{"compound": "Ba2Mg4BiSb3", "space_group": "P-3m1", "method": "HSE06", "theoretical band gap [eV]": 1.28}
{"compound": "cubic In2Ge2O7", "experiment": "In2Ge2O7 (C2/m): band gap 4.43 eV", "method": "HSE06", "theoretical band gap [eV]": 3.09}
{"compound": "Cd4Zn3Be13Te20", "space_group": "P-4m2", "method": "HSE06", "theoretical band gap [eV]": 2.04}
{"compound": "Ra3Sc2IrO9", "space_group": "P-3m1", "method": "r²SCAN", "theoretical band gap [eV]": 0.62}
{"compound": "SiO2", "space_group": "Fddd", "system": "no spin", "experiment": "SiO2 (phase not stated): band gap 9.0 eV (300 K)", "method": "r²SCAN", "theoretical band gap [eV]": 5.62}
{"compound": "TlBaLaSi3O9", "space_group": "P-1", "method": "HSE06", "theoretical band gap [eV]": 5.40}
{"compound": "AlBO3", "space_group": "Cc", "method": "r²SCAN", "theoretical band gap [eV]": 6.35}
{"compound": "MgAlSiAs3", "space_group": "C2221", "method": "evGW0", "theoretical band gap [eV]": 2.28}
{"compound": "Hg5Zn7S12", "space_group": "P21", "method": "r²SCANh", "theoretical band gap [eV]": 1.89}
{"compound": "cristobalite-type BPO4", "space_group": "I-4", "method": "HSE06", "theoretical band gap [eV]": 9.52}
{"compound": "rock-salt CaO", "space_group": "Fm-3m", "experiment": "band gap 6.9 eV (direct, from optical data)", "method": "DD-r²SCANH", "theoretical band gap [eV]": 6.73}
{"compound": "LiTlGaSbO6", "space_group": "R3", "method": "HSE06", "theoretical band gap [eV]": 2.59}